First-principles data

Within HSE06 + spin-orbit coupling, holes in the valence band of La2N2Se in C2/c is found to have a S at carrier concentration 1e+18 cm⁻³ and T = 300 K of 593 μV/K, a S at carrier concentration 1e+19 cm⁻³ and T = 300 K of 395 μV/K, a S at carrier concentration 1e+20 cm⁻³ and T = 300 K of 205 μV/K and a S at carrier concentration 1e+21 cm⁻³ and T = 300 K of 44 μV/K.